Simulation summary

MACE-MPA-0 (machine-learned potential) predicts that ZrGeO4 in I41/amd has a VRH shear modulus G of 76.67 GPa, a polycrystalline Young's modulus (Hill) of 202.6 GPa, a C11 of 321.0 GPa, a C12 of 69.30 GPa, a C13 of 135.8 GPa and a C33 of 407.3 GPa.